Calculated properties

We ran RPBE on rescaled PBEsol geometries on a freestanding 1.13 nm thick membrane with (111) surface orientation, made of cubic Pt [#225] (thickness 5 ML, temperature 300 K, current direction [1-21]) (remark: not checked against measurements) and found that its ballistic-limit G/W is 26.4 G₀/nm, its ballistic conductance per unit cross-sectional area is 1.77 ×10¹⁵ S/m², its ratio of ballistic conductance per cross-sectional area to that of the bulk is 0.869 and its conductivity ratio σ/σ_bulk assuming equal, constant relaxation times is 0.690. When Te on S's site in free-standing monolayer 1T-HfS2 is calculated with dielectric-dependent range-separated hybrid r2SCAN (remark: such values missed their lab check), the E(0/2+) - E_VBM is 0.53 eV, the E_CBM - E(0/2+) is 2.52 eV and the ε(+2/0) − E_vac is -6.96 eV. When the gas-phase reaction W(NEtMe)6 → WH(NEtMe)5 + MeN=CHMe is calculated with PBE0-D3(BJ) (remark: not checked against measurements), the ΔH_rxn at 298 K is 120.8 kJ mol⁻¹ and the ΔS_rxn at 298 K and 1 bar is 224 J/(mol K). When an O atom (neighbours Ga at 1.93 Å (which has 4 O), Ga at 2.02 Å (4 O), Zn at 2.07 Å (5 O), In at 2.30 Å (5 O); 2.9 Å from the defect) at an O vacancy (charge +2; the missing O was bonded to 2 Ga and 1 Zn; nearest metals Zn at 2.2 Å, Ga at 2.3 Å, Ga at 2.6 Å, Zn at 3.3 Å and Zn at 3.5 Å) in a-In–Ga–Zn–O with cation ratio In:Ga:Zn = 1:2:1 is calculated with LAK with a full core hole on r2SCAN geometries (remark: such values missed their lab check; a learned potential made the glass), the O K-edge absorption onset shift relative to the same atom without the defect is -0.20 eV and the O K-edge XAS spectral centroid relative to that of the same atom in the absence of the defect is 0.03 eV.